First-principles data

Crystal & System & Method & Remark & ΔE$_{rxn}$ (separated reactants → adsorbed products) [eV] \\
\hline
bare Ru(0001) & reaction MoO2Cl2 → MoO2Cl* + Cl* at a full inhibitor layer of trimethoxy(propyl)silane (bound by Si(nPr)(OMe)3 → SiC6H15O3* + ½ H2; 1.9 per nm²), 1.57 nm² cell & rev-vdW-DF2//r²SCAN+rVV10 & not checked against measurements; the inhibitors move aside, over an unknown barrier & -2.41 \\